Calculated properties

With bond-order (force field), we obtain for gallium(III) arsenide (-1% equibiaxial strain in (110)) a strain energy per atom of 2.122 meV/atom and an average in-plane normal stress (+ tensile, − compressive) of -1.507 GPa. Calculations on 3C-silicon carbide (space group F-43m) (+1.2% axial strain in the [001] direction) with DFT-LDA yield a strain energy per atom of 1.431 meV/atom and an axial stress under uniaxial loading (tensile positive) of 4.025 GPa. Calculations on cubic indium(III) nitride (space group F-43m) (-1.5% axial strain in the [110] direction) with DFT (PBE) yield a strain energy per atom of 1.606 meV/atom and an axial stress under uniaxial loading (tensile positive) of -2.137 GPa. With DFT (PBEsol), we obtain for tetragonal ordered Hf0.5Zr0.5SiO4 (space group I-4m2) (+1.5% equibiaxial strain in (001)) a strain energy per atom of 5.392 meV/atom and an average in-plane normal stress (+ tensile, − compressive) of 5.419 GPa. With PBE+D3(BJ), we obtain for Cs2NaAlCl6 (space group Fm-3m) (-3% biaxial strain in the (001) plane) a strain energy per atom of 9.014 meV/atom and an average in-plane normal stress (+ tensile, − compressive) of -1.800 GPa. With r2SCAN meta-GGA, we obtain for trigonal Ga3 P2 Sb1 (space group P3m1) (-2% equibiaxial strain in (0001)) a strain energy per atom of 10.23 meV/atom and an average in-plane normal stress (+ tensile, − compressive) of -3.585 GPa. With DFT (PBE), we obtain for a sheet of ZrPtS4 (+1.6% uniaxial strain along a shortest lattice vector) a strain energy per atom of 2.332 meV/atom and a σ2D (uniaxial, tensile positive) of 1.339 N/m. Calculations on tetragonal Co1 Fe2 Pd1 (space group P4/mmm) (-2.4% axial strain in the [001] direction) with EAM (force field) yield a strain energy per atom of -0.009 meV/atom and an axial stress under uniaxial loading (tensile positive) of 0.131 GPa.